Simulation summary

formula; space group; method; distance to the next valence band of its spin [eV]
Cs3CuCd2F9; C2/m; r²SCAN; 0.62
F6 Mn1 Nb1; Fm-3m; r²SCAN+U; 2.29
Bi2MnPdO6; R3; r²SCAN+U; 0.08
Bi1 F6 Ru1; R-3; r²SCAN; 0.00
Hf1 Mg1 Mn1 S4; Imma; r²SCAN; 0.00
Cl5 Li1 Np1 Tl1; C2/c; r²SCAN+rVV10; 0.10
Rb2 S4 Sn1 U1; P2/m; r²SCAN+rVV10; 0.32
Cs2 Cu1 Mo1 S4; Fddd; r²SCAN+rVV10; 0.02